Computed values

| Compound | Space group | System | Theory | Remark | Result |
|---|---|---|---|---|---|
| NaCl-type tin(II) telluride | - | N_Te defect, 1 of 16 replaced | HSE06 | doubtful: it includes the strain energy of another functional's geometry | substitutional energy 2.61 eV |
| BaGd2PdO5 | P4/mbm | - | r2SCAN | - | total magnetic moment per atom 1.56 Bohr magnetons per atom |
| Ti4MoNi | P4/mmm | (110) surface, 6.6 Å film | PBEsol | - | near-Fermi-level density of states (DOS, window half-width ≈ 0.2 eV) 1.382 states/eV per atom |
| InSbSe3 | - | Pb_In defect in a sheet, Pb doping level: 14.3% | PBEsol | doubtful | EA 5.22 eV |